DFT results

[DFT-PBE] orthorhombic Ta₆CN₅(010) [Amm2], 13.7 Å thick film: work function = 4.6 eV
[DFT-PBEsol] trigonal InGa₄YN₆ [P3m1], As_{N} (site 3 of 6), site fraction 1/18: lattice constant a = 3.374 Å, lattice constant c = 16.48 Å, mean distance from the doped site to its 4 nearest neighbours = 2.416 Å, change in volume per atom = 3.818 %
[rev-vdW-DF2] Na2TaNbO6 [C2], Hg substituting for Na (site 2 of 2), 16.7% Hg: calculated widest gap near the Fermi level = 1.843 eV, calculated gap between filled and empty levels = 0.161 eV
[DFT-PBEsol] PdGa5 [I4/mcm] (remark: doubtful): density of states within about 0.4 eV of the Fermi level = 0.243 states/eV per atom
[DFT-r2SCAN] trigonal VMoN₂ [P3̄m1] (remark: doubtful: it includes the strain energy of another functional's geometry): formation energy = -0.9 eV per atom
[BLYP+D3] In6As5Sb [Pm], neutral In vacancy (site 3 of 6), 24-atom cell, from the pure elements (remark: doubtful: it includes the strain energy of another functional's geometry): formation energy = 2.8 eV
[PET-OMAD-S (machine-learned potential)] trigonal ordered ZrSe₀.₅Te₁.₅ [P3m1], neutral Seᵢ, 24-atom simulation cell, with respect to the elemental phases (remark: doubtful: it includes the strain energy of another functional's geometry): formation energy = 0.6 eV
[DFT-PBE] trigonal ordered Cd₀.₅Zn₀.₅O [P3m1], In_{Cd} (site 2 of 3), site fraction 1/12: lattice constant a = 3.444 Å, lattice constant c = 17.00 Å, mean distance from the doped site to its 4 nearest neighbours = 2.102 Å, change in volume per atom = 0.366 %
[MACE-MPA-0 (machine-learned potential)] tetragonal ordered Ta₀.₅Nb₀.₅Ru(110) [P4/mmm], 6.5 Å thick film: surface energy = 2.2 J/m²
[DFT-PBEsol] CdAs [Pbca], (001) surface, 8.0 Å film: calculated band gap = 0.7 eV
[HSEsol] orthorhombic ordered Ga₀.₅Al₀.₅As [Pmn2₁]: calculated band gap = 2.0 eV
[DFT-r2SCAN] 4H-Ge(0001), H-terminated 20.0 Å slab: ionization potential = 4.3 eV
[PBE+D3(BJ)] CaO(110), 6.8 Å thick film: ionization potential = 3.7 eV
[DFT-PBE] monoclinic SnSi₅ [P2/m], Bi_{Sn}, site fraction 1/4: substitution energy = 0.9 eV
[PBE+D3(BJ)] trigonal ordered MoS₀.₇₅Se₀.₅Te₀.₇₅ [P3m1], Fe_{Mo} (site 2 of 4), site fraction 1/12: lattice constant a = 3.297 Å, lattice constant c = 25.55 Å, mean distance from the doped site to its 6 nearest neighbours = 2.523 Å, change in volume per atom = -0.503 %
[DFT-PBE] monoclinic WMo₂S₃Se₃ [Cm], 2D sheet, 1 layer thick (remark: doubtful): ionization potential = 5.4 eV
[DFT-HSE06] trigonal Sc₃C₂F [P3̄m1]: calculated band gap = 1.2 eV
[MACE-MPA-0+D3(BJ) (machine-learned potential)] monoclinic ordered In₀.₅Ga₀.₁Al₀.₄P [Pm]: shear modulus (Hill average) = 35.90 GPa, Young's modulus (Hill average) = 94.18 GPa, highest zone-centre vibration of the computed cell = 442.9 cm⁻¹, energy of mixing from Ga3Al2P5 and In3Al2P5 in the Cm structure = 3.902 meV/atom, Poisson's ratio (Hill average) = 0.311, Vickers hardness (empirical estimate) = 5.421 GPa
[PBE+D4] stishovite (SiO₂), (101) surface, 11.3 Å thick film (remark: doubtful: it includes the strain energy of another functional's geometry): surface energy = 2.4 J/m² [experiment: SiO2 (amorphous): mean surface energy 0.27 J/m² (surface enthalpy)]
[revPBE] orthorhombic CoNiSi₄ [Pmmn], Pt_{Co}, site fraction 1/4: density of states within about 0.4 eV of the Fermi level = 0.184 states/eV per atom
[DFT-PBE] AlCu [P4/mmm], (110) surface, 11.8 Å film (remark: doubtful: it includes the strain energy of another functional's geometry): surface energy = 1.0 J/m²
[optB88-vdW] hexagonal NiCu(112̄0) [P6̄m2], 6.2 Å thick film (remark: doubtful): spin polarisation near the Fermi level = -49.89 %, largest spin moment on one atom = 0.479 μB
[PET-OMat-S+D3(BJ) (machine-learned potential)] tetragonal BAlP₂ [P4̄m2], Zn_{Al}, site fraction 1/8: substitution energy = 0.6 eV
[DFT-r2SCAN] monoclinic Al₆PAs₅ [Pm], Mg_{Al} (site 5 of 6), site fraction 1/12: substitution energy = 1.0 eV
[DFT-PBEsol] MnP-type IrSi(001) [Pnma], 12.6 Å thick film: surface energy = 2.5 J/m²
[PET-MAD-S 1.6+D3(BJ) (machine-learned potential)] trigonal PbSiC₂ [P3m1]: bulk modulus = 134 GPa
[PBE+D3(BJ)] rhombohedral ordered InTe₀.₅Se₀.₅ [R3m], 2D sheet, 1 layer thick (remark: doubtful): electron affinity = 4.5 eV
[PBE0@PBE] monoclinic ordered Sn₀.₂₅Si₀.₇₅(110) [C2/m], H-terminated 3.9 Å slab: electron affinity = 2.2 eV
[DFT-PBE] orthorhombic HfTaNbC₃(010) [Imm2], 6.7 Å thick film (remark: doubtful: it includes the strain energy of another functional's geometry): surface energy = 1.5 J/m²
[DFT-r2SCAN] monoclinic In₂Ga₃BAl₂P₈ [Pm]: mean electron effective mass = 0.35 electron masses
[HSE06@PBE] tetragonal ZnO(100) [P4₂/mnm], 8.3 Å thick film: calculated smallest direct gap = 2.878 eV [experiment: bulk ZnO (wurtzite, P63mc): band gap 3.37 eV]
[DFT-PBE] Zn4Sn3GeO12 [Cm]: volume = 17 Å³ per atom